First-principles data

When the (010) facet of orthorhombic indium antimonide (space group Pmmn) (t_film = 9.1 Å) is calculated with LDA, the work function is 4.73 eV. In the lab, InSb (zinc blende, F-43m) shows a work function of 4.77 eV.
We ran PBEsol on the (100) surface of Hf5C2N3 (space group R-3m) (8.3 Å film) and found that its work function is 4.54 eV.